{"formula": "Al3Co6Ni2Rh", "sg": "Fmmm, orthorhombic", "case": "N_{i} (q = 0), 36-atom cell", "xc": "GGA-PBEsol", "remark": "doubtful: it relaxed to a cell whose proportions differ from the given one's by over 8%", "near-Fermi-level density of states (DOS, window half-width ≈ 0.4 eV) [states/eV per atom]": 1.164, "spin polarisation in the vicinity of the Fermi level [%]": -38.20, "net spin magnetisation per cell [μ_B]": 21.14, "maximum local spin moment [μ_B]": 1.296}
{"formula": "Ba3Ca8Sr3", "sg": "P-1, triclinic", "case": "v_{Ba} (q = 0) (next to 2 Ba, 6 Ca and 4 Sr), 28-atom cell", "xc": "GGA-PBEsol", "near-Fermi-level density of states (DOS, window half-width ≈ 0.4 eV) [states/eV per atom]": 1.405}
{"formula": "ScZn2", "sg": "P-62m, hexagonal", "xc": "r²SCAN", "near-Fermi-level density of states (DOS, window half-width ≈ 0.4 eV) [states/eV per atom]": 0.483}
{"formula": "GeSbV6", "sg": "Pm-3, cubic", "case": "Va_{Ge} (q = 0), 32-atom cell", "xc": "r²SCAN", "near-Fermi-level density of states (DOS, window half-width ≈ 0.4 eV) [states/eV per atom]": 1.126}